Compound & Space group & Case & Functional & Remark & Result \\
\hline
BeZnB & F$\bar{4}$3m & - & HISS & - & DOS near E$_F$ (about ±0.2 eV) 0.223 states/eV per atom; average Fermi velocity 11.93 10⁵ m/s \\
CuIr$_3$ & Cmmm & uniaxially strained by +2.4% along [100] & WC & - & DOS near E$_F$ (about ±0.2 eV) 1.563 states/eV per atom; average Fermi velocity 3.032 10⁵ m/s \\
Y$_3$Al$_4$Ge$_2$ & P$\bar{6}$2m & - & LDA & - & DOS near E$_F$ (about ±0.2 eV) 0.449 states/eV per atom \\
CuInSn & R$\bar{3}$m & - & HSE03 & - & DOS near E$_F$ (about ±0.2 eV) 0.330 states/eV per atom \\
V$_2$W$_3$C$_5$ & Amm2 & - & GGA-PBEsol & - & DOS near E$_F$ (about ±0.2 eV) 0.602 states/eV per atom; shear modulus (VRH average) 223.3 GPa; Young's modulus (Voigt–Reuss–Hill average) 554.4 GPa; Hill-averaged Poisson ratio 0.241; longitudinal wave velocity of the polycrystalline aggregate 7.358 km s⁻¹; shear sound speed (polycrystalline) 4.298 km s⁻¹ \\
Sc$_2$Zn$_2$AsSbO$_2$ & P4mm & - & r²SCAN+rVV10 & - & DOS near E$_F$ (about ±0.2 eV) 0.142 states/eV per atom \\
Ti2TaNb3 & P3m1 & on the lattice of Ti2TaW3 & LDA & - & DOS near E$_F$ (about ±0.2 eV) 1.387 states/eV per atom \\
CaLaCoGa & F$\bar{4}$3m & - & GGA-PBEsol & not the ground state & DOS near E$_F$ (about ±0.2 eV) 0.897 states/eV per atom; average Fermi velocity 3.458 10⁵ m/s; near-E$_F$ spin polarization -9.75 %; shear modulus (VRH average) 18.98 GPa; Young's modulus (Voigt–Reuss–Hill average) 50.48 GPa; elastic stiffness constant C$_{11}$ 69.29 GPa \\
Al3BP3Sb & P3m1 & at 2 GPa & LDA & - & DOS near E$_F$ (about ±0.2 eV) 0.152 states/eV per atom \\
TaNi$_2$Cu & I$\bar{4}$m2 & lattice fixed to that of ZrNi$_2$Cu & HSE12s & - & DOS near E$_F$ (about ±0.2 eV) 0.379 states/eV per atom; near-E$_F$ spin polarization -1.90 %; maximum atom-resolved spin moment 0.988 μ_B \\
Ti$_4$Co$_3$Cu & Pmmm & [100]–[010] shear strain: +4.5% & r²SCAN+rVV10 & doubtful & DOS near E$_F$ (about ±0.2 eV) 0.617 states/eV per atom; near-E$_F$ spin polarization 43.96 %; maximum atom-resolved spin moment 1.442 μ_B; strain energy E$_s$ 7.829 meV/atom; shear stress τ 4.123 GPa \\
Ta3Ti2CN4 & P-6m2 & - & HSE & - & DOS near E$_F$ (about ±0.2 eV) 0.213 states/eV per atom; near-E$_F$ spin polarization 49.77 %; maximum atom-resolved spin moment 0.449 μ_B \\